- MoSSe (space group P-6m2), Sb<sub>Se</sub>, sublattice concentration 1/8: PBE+D3(BJ) substitution energy E<sub>sub</sub> 1.91 eV
- GeSiO4 (space group I41md): PBE calculated bandgap 3.07 eV
- GeSb<sub>2</sub>Te<sub>4</sub> (space group R3m), sheet, 1-layer slab: LDA (remark: doubtful) CBM depth below vacuum 4.35 eV
- SnGeHfSiO<sub>8</sub> (space group Imm2): PBEsol volume per atom 10.5 Å³/atom
- AgMg2 (space group P63/mmc): PET-OMAD-S (machine-learned potential) Hill-averaged shear modulus G<sub>H</sub> 9.29 GPa, E<sub>VRH</sub> 25.98 GPa, elastic constant C<sub>11</sub> 74.00 GPa, elastic constant C<sub>12</sub> 28.10 GPa, elastic constant C<sub>13</sub> 26.60 GPa, elastic constant C<sub>33</sub> 70.24 GPa
- Ni2O3 (space group R-3c), (0001) surface, 6.6 Å film: PBE mean nearest-neighbour (NN) spacing 1.857 Å, slab thickness between the outermost nuclei 5.179 Å, minimum nearest-neighbour distance 1.800 Å
- Zn6S4SeTe (space group P3m1): HSE06@PBE calculated largest gap near E<sub>F</sub> 1.097 eV, calculated gap between the highest occupied and lowest unoccupied levels 1.097 eV
- Cd2Hg3Se2Te3 (space group Cm), neutral F interstitial, 30-atom cell: r²SCAN calculated gap between the highest occupied and lowest unoccupied levels 0.000 eV
- Y3InC (space group Pm-3m), neutral Y-on-In antisite, 35-atom cell: LDA (remark: doubtful: the moment doesn't fit the electron count, so bands are partly filled on this k-mesh) net magnetic moment of the simulation cell (spin only) 3.206 μ_B, maximum spin magnetic moment on a single atom 0.962 μ_B
- LiAgTa<sub>2</sub>O<sub>6</sub> (space group R3), neutral V<sub>Ta</sub> (site 2 of 2), 40-site supercell, all Δμ = 0 relative to the elemental phases: MACE-MPA-0+D3(BJ) (machine-learned potential) formation energy 13.33 eV
- Hf<sub>4</sub>CN<sub>3</sub> (11-20) surface (space group R-3m), 8.0 Å thick: PET-MAD-S 1.6 (machine-learned potential) surface energy 3.15 J m⁻²
- Al<sub>2</sub>In<sub>2</sub>GaP<sub>5</sub> (space group Pm), neutral V<sub>In</sub> (site 4 of 4), 40-site supercell, all Δμ = 0 relative to the elemental phases: PBE formation energy 4.04 eV
- InAl<sub>2</sub>N<sub>3</sub> (space group P2<sub>1</sub>), Sn<sub>In</sub>, sublattice concentration 1/4: PBE (remark: doubtful) net magnetic moment of the simulation cell (spin only) 0.117 μ_B, maximum spin magnetic moment on a single atom 0.019 μ_B
- Cu<sub>6</sub>BrF<sub>2</sub>I<sub>3</sub> (space group P31m): LAK (remark: doubtful: it includes the strain energy of another functional's geometry) ΔE<sub>f</sub> -0.62 eV/atom
- Mg3Cd2O5 (space group Immm), (010) surface, 4.4 Å film: PBEsol calculated bandgap 1.68 eV
- B2NP (space group P3m1), (11-20) surface, 4.3 Å film: LDA (remark: doubtful: the gap is so narrow that the bands may be crossed or inverted) calculated direct band gap 0.637 eV
- BiSbSeTe<sub>2</sub> (space group Pm), sheet, 1-layer slab: MACE-MPA-0+D3(BJ) (machine-learned potential) energy of cleavage 0.43 J m⁻²
- Al<sub>2</sub>O<sub>3</sub> (0 1 0) surface (space group Pnnm), 19.4 Å thick: PBE+D3(BJ) CBM depth below vacuum 4.18 eV; vs measured: Al2O3 (amorphous): electron affinity 3 eV
- NbMoSe4 (space group Pmma), S substituting for Se (next to 1 Mo and 2 Nb), 1 in 16: rSCAN (remark: doubtful: the cells may differ in a second way, such as a distortion that only some of them made, so their differences needn't come from the stated change) D(E) averaged from about 0.4 eV below to about 0.4 eV above E<sub>F</sub> 0.413 states/eV per atom
- Li<sub>2</sub>BiAsO<sub>6</sub> (space group R3): PBE ΔE<sub>f</sub> -1.38 eV/atom
- ordered Sn<sub>0.5</sub>Ge<sub>0.5</sub>O<sub>2</sub> (0 1 0) surface (space group Cmmm), 13.1 Å thick: WC CBM depth below vacuum 6.54 eV
- CsK<sub>3</sub>Pd<sub>2</sub>Cl<sub>8</sub> (space group Fmmm): PBEsol volume per atom 30.5 Å³/atom
- 2H-AlN (10-10) surface, 16.2 Å thick: HSE06@PBE calculated direct band gap 4.118 eV; vs measured: bulk AlN (2H, P63mc): band gap 6.2 eV (300 K)
- TaNbCN (11-20) surface (space group R-3m), 6.3 Å thick: r²SCAN WF 3.75 eV
- Ge<sub>2</sub>CO<sub>2</sub> (space group I-4m2), sheet, 5-layer slab: PBE+D3(BJ) ionization potential (IP) 7.50 eV
- Sb<sub>2</sub>S<sub>3</sub>, sheet: PBE+D3 (remark: doubtful) hole effective mass (harmonic mean over directions) 2.198 m₀
- Al4MgZnO8 (space group F-43m): LDA calculated bandgap 4.82 eV
- Sn<sub>2</sub>CuO<sub>3</sub> (space group P4/nmm), sheet, 2-layer slab: rev-vdW-DF2 energy of cleavage 0.42 J m⁻²
- Sn<sub>3</sub>PbSSe<sub>2</sub>Te (space group Pmmm): PBEsol highest Γ-point phonon frequency of the simulation cell 155.7 cm-1
- Ba2SrZrTi2O9 (space group P-3m1): rigid-ion Morse (force field) elastic constant C<sub>44</sub> 80.36 GPa, highest Γ-point phonon frequency of the simulation cell 839.5 cm-1, Voigt-Reuss-Hill Poisson ratio ν<sub>VRH</sub> 0.273, isotropic aggregate V<sub>P</sub> 7.026 km s⁻¹, polycrystalline transverse sound velocity 3.928 km s⁻¹, Debye temperature derived from elastic moduli 550.8 K
- bcc Ta (1 1 0) surface, 9.4 Å thick: PBE surface energy 2.35 J m⁻²; vs measured: Ta (bcc, Im-3m): mean surface energy 2.9 J/m² (value for 0 K)
- WTiIr<sub>2</sub>O<sub>8</sub> (0 0 1) surface (space group Immm), 9.8 Å thick: PBEsol WF 5.20 eV